DFT results

Ti2Ge in P-62m was studied in r2SCAN+rVV10, where its incompressibility equals 144 GPa.
cubic FeCo₇ in Im3̄m, No. 229 was studied in DFT (r2SCAN), where its incompressibility equals 208 GPa.
Within DFT (r2SCAN), triclinic Nb₄₈FeSi₁₅ in P1, No. 1 is found to have an incompressibility of 189 GPa.
RbNa3Li12Ge4O16 in I4/m was studied in DFT (r2SCAN), where its incompressibility equals 72 GPa.
MgCoSi2 in Cmcm was studied in DFT (r2SCAN), where its incompressibility equals 117 GPa.
Within r2SCAN+rVV10, V5Mo4Al in C2/m is found to have an incompressibility of 215 GPa.
monoclinic Y₂CoSi₂ in C2/m, No. 12 was studied in DFT (r2SCAN), where its incompressibility equals 99 GPa.
Within DFT (r2SCAN), triclinic Pd₇Au₄Hg in P1̄, No. 2 is found to have an incompressibility of 165 GPa.
tetragonal RbNa₂NbO₄ in I4̄2m, No. 121 was studied in DFT (r2SCAN), where its incompressibility equals 43 GPa.
Within DFT (r2SCAN), ScPd in Pm-3m is found to have an incompressibility of 122 GPa.
Within DFT (r2SCAN), monoclinic Tb₄Co₂C₃ in P2/m, No. 10 is found to have an incompressibility of 96 GPa.
orthorhombic V₂BC in Cmcm, No. 63 was studied in DFT (r2SCAN), where its incompressibility equals 282 GPa.
Mg2MnWO6 in R3 was studied in r2SCAN+rVV10, where its incompressibility equals 151 GPa.
Within DFT (r2SCAN), Al2SbAs in I-42d is found to have an incompressibility of 65 GPa.
Within DFT (LDA), anti-CdI2-type ditantalum carbide is found to have an incompressibility of 282 GPa.
Within r2SCAN+rVV10, Rb3AuSn4 in Pmmn is found to have an incompressibility of 18 GPa.
Within DFT (r2SCAN), pyrite-type Ir₃Te₈ in R3̄, No. 148 is found to have an incompressibility of 75 GPa.
Within r2SCAN+rVV10, paraelectric dipotassium selenate is found to have an incompressibility of 33 GPa.
Within DFT (r2SCAN), rhombohedral Ti₄C₃O in R3̄m, No. 166 is found to have an incompressibility of 242 GPa.
YFe2B2 in I4/mmm was studied in DFT (r2SCAN), where its incompressibility equals 140 GPa.
Within r2SCAN+U, monoclinic Ca₃Fe₂TiO₈ in P2₁, No. 4 is found to have an incompressibility of 152 GPa.
Within DFT (r2SCAN), spinel magnesium gallium oxide is found to have an incompressibility of 186 GPa. Experimentally, it has a bulk modulus of 192 GPa (spinel, derived from measured elastic constants).
Within DFT (r2SCAN), orthorhombic NiFeGaO₄ in Imma, No. 74 is found to have an incompressibility of 205 GPa.
ZrCoAs in Pnma was studied in DFT (r2SCAN), where its incompressibility equals 168 GPa.